Simulation summary

According to GGA-PBEsol, AgZn4Al2 (No. 12) has a mean distance from the Ag site to its 20 nearest neighbours of 3.226 Å.